Calculated properties

According to HSE06 hybrid DFT, cubic NiTi₂W in Fm3̄m has a theoretical E_gap of 0.00 eV. According to HSE12s, MnGaGe in P4/nmm (+2.25% shear strain between [110] and [001]) has a theoretical E_gap of 0.00 eV. According to rev-vdW-DF2, tetragonal AgMgSr in P4/nmm has a theoretical E_gap of 0.00 eV. According to WC, Al5Si in Cmmm has a theoretical E_gap of 0.00 eV. According to r2SCAN meta-GGA, tetragonal Ag₃Cl₄Cu in I4̄2m (+2.4% biaxial strain parallel to (100)) has a theoretical E_gap of 0.73 eV. At the r2SCAN+D3(BJ)+SOC level, cubic Ag₃Ge in Pm3̄m shows a theoretical E_gap of 0.00 eV. At the PBEsol+DMFT level, orthorhombic Al₅Rh₃ in Fmm2 shows a theoretical E_gap of 0.00 eV. At the evGW0@r2SCAN level, rhombohedral ordered Rb₂Se₀.₅Te₀.₅ in R3̄m shows a theoretical E_gap of 3.62 eV. At the HSE06 hybrid DFT level, trigonal F₆HgLiRb in P312 (in the KLiHgF₆ lattice) shows a theoretical E_gap of 0.00 eV. At the OFR2 level, hexagonal AlMoNi₂ in P6₃/mmc shows a theoretical E_gap of 0.00 eV. At the B3LYP level, monoclinic InN₆Y₅ in P2/m shows a theoretical E_gap of 2.14 eV. At the rMGGAC level, monoclinic CaNbO₆Ta in Cm shows a theoretical E_gap of 4.40 eV.